When ScCoPdIn (space group P4/nmm) (j: 0.44, double counting: fixed, bands: pbesol, kelvin: 300) is calculated with PBEsol+DMFT at 300 K with J = 0.44 eV and a fixed double counting, the magnetic-ion character at the poorer band edge in DMFT, set to 0 if gapless or if a wide band determines the gap is 0.00 %. When Cu2NiAlSe4 (space group I-4, No. 82) (double counting: fixed, bands: pbesol, kelvin: 600) is calculated with PBEsol+DMFT at 600 K with a fixed double counting, the magnetic-ion character at the poorer band edge in DMFT, set to 0 if gapless or if a wide band determines the gap is 0.00 %.